First-principles data

HSE predicts that a Si dangling bond (backed by three C) with B in place of the Si near the interface of SiO2 on the polar faces of 4H-SiC (model 3) (0.7 Å from the SiO$_2$/4H-SiC(0001) Si-face interface (interface 1), on the 4H-SiC side) (remark: one site in one model) has a total spin magnetisation in charge state -1 of 1 Bohr magnetons, a d(B–C), shortest bond of the B atom, q = -1 of 1.656 Å, a q$_{IAO}$(B), charge state -1 of -0.03 e and a largest local magnetic moment by Hirshfeld analysis, on B, charge state -1 of 0.27 Bohr magnetons.
r2SCAN+rVV10 predicts that the reaction Si-O-H* + Sn(NMe2)4 → Si-O-Sn(NMe2)3* + HNMe2 (next cycle's ligand exchange; following O-H* + SiCl4 → O-SiCl3* + HCl and then O-SiCl3* + H2O → O-SiCl2(OH)* + HCl and then O-SiCl2(OH)* + H2O → O-SiCl(OH)2* + HCl and then O-SiCl(OH)2* + H2O → O-Si(OH)3* + HCl; the grafted Si is bonded to one O of the surface) on (101) face of α-cristobalite (SiO$_2$) bearing 4.9 single silanols (≡Si–OH) per square nanometre (lateral cell size 1.63 nm²) has a slab HOMO energy vs. vacuum before reaction of -7.95 eV, a lowest unoccupied eigenvalue of the slab prior to the step (E$_{vac}$ = 0) of -1.39 eV and a μ$_z$(TS) − μ$_z$(initial surface) per cell with z pointing out of the surface of 0.67 e Å.
PBE0-D3(BJ)/SMD//B3LYP-D4 with no outer waters gives the aqueous conversion of [Ni(C3H4N2)3(H2O)3]²⁺ (octahedral, triplet, ligand bound by 3 ring N, protonated at ring N ×3) to [Ni(C3H4N2)3(H2O)]²⁺ (square planar, singlet, ligand bound by 3 ring N, protonated at ring N ×3) (balanced by liquid water; ligand, in any protonation state: imidazole) (remark: not checked against measurements) a standard ΔG at 25 °C of 62.3 kJ/mol.
HSE gives the Si$_\text{Al}$–Si$_\text{Al}$ complex in θ-Al$_2$O$_3$ (C2/m) (charge -1, spin 1/2, on the Al site with 4 O at a mean 1.77 Å and the Al site with 6 O at a mean 1.93 Å, about Cs symmetry, nucleus: O with 4 Al at 1.82 to 2.00 Å, 3.71 Å from the atom with the most spin, mean of 2 alike) (remark: this charge is never the stable one) a net p-electron spin within the atom's projector augmented-wave sphere of 0.014 electrons.
PBEsol on r2SCAN+rVV10 geometries predicts that a shorted capacitor of tetragonal (P4mm) KNbO3 (001) between VN(001) electrodes (16 cation planes thick, ending in NbO2 below and KO above, rock-salt VN strained to fit the film, started as one domain, polarized toward the top interface, polarity named as it started) (remark: not checked against measurements; the film split into two opposed domains, so its polarization and field are only means; carriers spilled into the film in r2SCAN+rVV10, so barriers and fields reflect a pinned band edge, not the interface; rough, as the potential in the film isn't linear) has an E$_z$ in the film (+z along the out-of-plane polarization) of -1.2 MV/cm.
r²SCAN predicts that an O atom (bonded to 2 Ga and 2 Zn; 2.60 Å from the defect) at an O vacancy with one H 3.8 Å away (charge -1; as H on metal; the missing O was bonded to 1 In, 1 Ga and 2 Zn; the metals nearest to the vacant site are Zn at 1.6 Å, In at 1.6 Å, Zn at 2.1 Å, Zn at 2.4 Å and Ga at 2.9 Å) in amorphous indium gallium zinc oxide with an atomic ratio of In:Ga:Zn = 1:1:4 (remark: such values missed their lab check; a learned potential made the glass; it may ionize in a larger cell; metals trap two of the electrons, and in HSE06 such forms are almost never as stable as charge +1) has a ¹⁷O quadrupolar coupling constant C_Q of 3.32 MHz and an electric field gradient asymmetry parameter of 0.62.
TASK predicts that the nitrogen-decorated oxygen vacancy close to the a-Al$_2$O$_3$/bixbyite-In$_2$O$_3$(001) interface (in the amorphous Al$_2$O$_3$, 1.9 Å away from interface 1) (remark: one site in one model; the same calculation in HSE06 missed its lab check) has an ε(0/-1) relative to the valence band maximum of bixbyite In$_2$O$_3$ of 2.29 eV.
DD-r2SCAN + one-dimensional multiphonon theory with HSE06 coupling predicts that the Be$_\text{Ga}$–Zn$_\text{Ga}$ complex in alpha-GaN (net spin moment: 1 μB for charge +1, 0 μB for charge 0) (remark: one charge is never the lowest (negative U); from an extrapolated curve; such values missed their lab check badly, and real capture can be far faster) has a hole capture cross-section σ$_p$ at 300 K via direct multiphonon emission, defect charge q = 0 before capture of 2.7e-15 cm².
r2SCAN with HSE06 band edges gives a Re$_\text{Al}$ center in luzonite Ga$_{0.75}$Al$_{0.25}$As (P$\bar{4}$3m) (ordered alloy) (remark: spin-orbit coupling matters here, and is left out; less sure for a partly filled d or f shell; a charge may not be stable) a (2+/+) level relative to the valence band maximum of 0.07 eV, a (2+/+) level's depth below the conduction band minimum of 1.60 eV, a (0/-) level relative to the valence band maximum of 1.63 eV and a (0/-) level's depth below the conduction band minimum of 0.04 eV.
rev-vdW-DF2 gives the reaction Si2H6* → 2 SiH3* on Ni/Si-terminated NiSi(010) (axes b < a < c) (remark: this method missed its lab check; an adsorbate has partly split) an activation energy (E$_a$) relative to the adsorbed reactant state of 0.42 eV.
PBEsol on HSE06 geometries gives Ta on Hf's site in HfO2 (Pca21) (charge -1, spin 1, about C1 symmetry, nucleus: Ta with 7 O at 2.12 to 2.31 Å, part of the defect and with the most spin) (remark: transition-metal guests' couplings missed their lab check; much of the isotropic part may be the PAW potential's error; the PAW potential made test molecules' isotropic parts too large; the electron may be partly the host's own; the orbital term is left out, and may be large; the isotropic part lacks core polarization) an isotropic hyperfine coupling constant of ¹⁸¹Ta of -261 MHz.
r2SCAN with semicore states gives an O atom (bonded to 4 Ga at 1.87 to 2.11 Å) in amorphous Ga-Zn oxide (Ga:Zn = 5:1) (defect-free, quenched sample 5) (remark: such values missed their lab check; a learned potential made the glass) a ¹⁷O quadrupolar coupling constant C_Q of 2.66 MHz.
a collision-limit estimate on ωB97M(2)//PBE0-D3(BJ) gives the gas-phase reaction InH2(SiH3) → InH2 + SiH3 (remark: not checked against measurements) a maximum possible log10 k∞ at 200 °C, k∞ in s⁻¹ of -12.2, a maximum possible log10 k∞ at 300 °C, k∞ in s⁻¹ of -7.2 and a maximum possible log10 k∞ at 400 °C, k∞ in s⁻¹ of -3.6.
RPBE//r2SCAN+rVV10 predicts that the removal of one surface atom as RhI3(g) on initially bare Rh(100), after adsorbing 7.0 I per nm² (1.15 nm² cell) (remark: not checked against measurements; an upper bound; its electronic state is in doubt; r2SCAN+rVV10's magnetism here may be an artefact) has a lowest-energy removal cost among the sites examined, any ligands taken off the surface of 3.23 eV.
optB88-vdW//rev-vdW-DF2 predicts that SiH$_3$ adsorbed on silicon-terminated CoSi$_2$(111) with a precoverage of 3.4 ethylcyclopentadienyl per nm² (lateral cell area: 1.49 nm²) (remark: the same calculation in rev-vdW-DF2 missed its lab check on clean surfaces; the surface itself rearranges; the layer has a lower arrangement that the search missed) has a formation energy referenced to gas-phase SiH$_4$ and H$_2$ of -0.91 eV.
r2SCAN on HSE06 geometries gives the Al$_\text{Si}$–V$_\text{O}$ complex in ZrSiO$_4$ (I4$_1$/amd) (charge 0, spin 1/2, about Cs symmetry, nucleus: Zr with 7 O at 2.07 to 2.25 Å, 3.69 Å from the atom with the most spin) a C$_Q$(⁹¹Zr) of -45.6 MHz and a spin density integrated over the atom's Voronoi cell of 0.173 electrons.
GGA-PBEsol predicts that C diffusion along the symmetrical [1$\bar{1}$0] tilt boundary (Σ = 3, (111) boundary plane) in body-centred cubic Mo (remark: the same calculation in r2SCAN missed its lab check) has an E$_m$ of interstitial C along [1$\bar{1}$0] of 2.07 eV and an E$_m$ of interstitial C along [11$\bar{2}$] of 2.11 eV.
r²SCAN predicts that migration of the Pt interstitial in hexagonal La$_2$O$_3$ (P$\bar{3}$m1) (path: the lowest for long-range travel within one plane, charge +2) (remark: a rival form or path lies close; not checked against measurements) has a volume of migration, defined as +∂E$_m$/∂p of 2.9 Å3, a biaxial strain sensitivity of the activation energy for migration, (001) plane, tension positive of 10 meV/%, a smallest signed change in migration barrier per unit tensile strain over all orientations, uniaxial stress along [100] of -35 meV/% and a highest change in migration barrier per unit tensile strain over all orientations, uniaxial stress along [100] of 49 meV/%.
r2SCAN-D4//ωB97X-D3(BJ) gives the gas-phase ion-pair formation e⁻ + AlH(NMe2) → AlH⁻ + NMe2⁺ (rearranged) + e⁻ (remark: not checked against measurements) a thermochemical onset at 0 K of 8.19 eV.
HSE predicts that a Pt$_\text{Sb}$ center in orthorhombic Sb$_2$Se$_3$ (Pnma) (Wyckoff position 4c, 6-fold coordinated by Se, mean distance 2.95 Å, elemental reservoirs) (remark: a hybrid suits this metal reservoir poorly; not checked against measurements) has an energy of defect formation with the Fermi level at the gap centre of 0.12 eV, a stable charge state q at midgap E$_F$ of -1 e, a formation energy in the +3 charge state with the Fermi level at the valence band maximum of -0.50 eV, a formation energy in the -1 charge state with the Fermi level at the valence band maximum of 0.84 eV and a formation energy in the -3 charge state with the Fermi level at the valence band maximum of 3.42 eV.
r²SCAN gives a Ga vacancy near the interface of Al2SiO5 on GaN(0001) (4.1 Å into the GaN from interface 2, the N face, (000-1), of GaN against Al2SiO5, at a site bonded to 4 N) (remark: one site in one model; a nearby site is lower; a lower state of another sort isn't counted; the same calculation in HSE06 missed its lab check) an effective U for charge state -2 of 0.39 eV.
r2SCAN+rVV10 with HSE06 band edges predicts that a Bi$_\text{Se}$ center in gamma-InSe (R3m) (substitutional site 3a, coordination number 3 with In ligands, mean bond length at the site 2.65 Å) (remark: spin-orbit coupling matters here, and is left out; this method missed its lab check) has a (0/-) level relative to the valence band maximum of 0.11 eV and a (0/-) level's depth below the conduction band minimum of 1.05 eV.
harmonic transition-state theory on RPBE//rev-vdW-DF2 gives the reaction SiH2I2* → SiH2I* + I* on Co/Si-terminated CoSi(100) precovered with 3.4 CH2CHCH2 per nm² (1.17 nm² cell) (remark: the layer rearranges into a higher form than its reference, and a lower one may exist; the barrier may be too high, as the path starts above the reactants' lowest state) a lg(k$_{rev}$/s⁻¹) at 300 °C, site-normalised, unit coverages of -0.2.
r2SCAN+rVV10 gives the band of the antisymmetric N-C stretch of CH3 bonded to N (one mode per cell) at the reacting site after the step SiMe3(NMe2) → SiMe3* + NMe2* on clean Al(111) surface (A$_{cell}$ = 1.1 nm²) (remark: such values missed their lab check in r2SCAN+rVV10; the product may have lower forms) a harmonic normal-mode frequency of 1162 cm^-1 and a harmonic wavenumber with deuterium substituted for hydrogen of 1157 cm^-1.
HISS gives Si on Sn's site in rutile SnO2 (P42/mnm) (net spin 1 μB at charge +1 and 0 μB at charge 0) (remark: the carrier changes its orbital on the way; such barriers missed their lab check, and real ones can be far lower) a height of the crossing point above the initial-state minimum in the configuration coordinate diagram, electron capture at q = +1 of 0.40 eV, a ΔE$_b$ for e⁻ capture (Marcus), initial charge state +1 of 0.32 eV and an E$_b$ (Marcus), hole capture, q = 0 of 0.02 eV.
r2SCAN+rVV10 gives the TiN/Al$_{0.67}$Sc$_{0.33}$N/TiN stack in short circuit ((0001)-oriented wurtzite film, Ti-terminated (111) electrodes) (8 cation planes thick, ordered alloy with zigzag chains of the rarer cation, rock-salt TiN strained to fit the film, abrupt single-domain model, polarized from bottom to top, with one added N atom in the layer of cation plane 7 from the bottom, one per 55 Å², neutral cell, planes counted from the interface that the polarization points away from) (remark: not checked against measurements; the electrode is strained by up to 5.6%; the defect may be spread over several sites) a DOS at the Fermi level in cation layer 7 of 0.0051 per eV per cation and a DOS at the Fermi level in cation layer 8 of 0.028 per eV per cation.
DD-PBE0 on HSE06 geometries predicts that a Co$_\text{Hf}$ center in hafnon (HfSiO$_4$) (charge -2, spin 3/2, about Cs symmetry, nucleus: O with 1 Si at 1.60 Å, 1 Co at 2.05 Å and 1 Hf at 2.16 Å, 2.05 Å from the atom with the most spin) (remark: the sign means little, as η is near 1) has a ¹⁷O quadrupole coupling constant of 2.78 MHz.
RPBE predicts that B diffusion along the Σ11 (332)[1-10] symmetric tilt grain boundary in bcc W (remark: the same calculation in r2SCAN missed its lab check) has an E$_{segr}$ vs the solute in its ground-state site in bulk W (<0 = bound) of -2.74 eV.
RPBE gives a single Fe adatom at an A step (with a square microfacet) of Au(111) (remark: the same calculation in r2SCAN+rVV10 missed its lab check on metal adatoms; the adatom is metastable, as it's lower once it enters or rearranges the surface) an E$_{ads}$ at the step foot (vs. free atom, negative = bound) of -3.116 eV.
harmonic transition-state theory on RPBE//rev-vdW-DF2 predicts that N(CH$_3$)$_2$ transfer from adsorbed Al(N(CH$_3$)$_2$)3 to the Al/Ru-terminated RuAl(110) surface to leave adsorbed Al(N(CH$_3$)$_2$)2 has a base-10 logarithm of the forward reaction rate constant in s⁻¹ at 200 °C of 8.9, a base-10 logarithm of the forward reaction rate constant in s⁻¹ at 300 °C of 9.7, a base-10 logarithm of the forward reaction rate constant in s⁻¹ at 400 °C of 10.3, a lg(k$_{rev}$/s⁻¹) at 300 °C, site-normalised, unit coverages of 11.2 and a log10 of the reaction probability per gas-surface collision at 300 °C of -5.0.
GGA-PBEsol predicts that B on Zn's site in ZnTe (F-43m) (charge +1) has a radial distance R of the 4 nearest Te atoms from B of 2.34 Å and a B–Te bond-stretching force constant (4 nearest Te neighbours) of 3.8 eV/Å².
r²SCAN gives Mg on the Sc site at the Σ11 (113)[1$\bar{1}$0] symmetric tilt grain boundary in L1_2 Al$_3$Sc (on the Sc site under the strongest compression, 1 solute/1.11 nm²) (remark: not checked against measurements) an energy of the segregated solute minus that of the solute on a substitutional site in bulk Al$_3$Sc of 0.05 eV.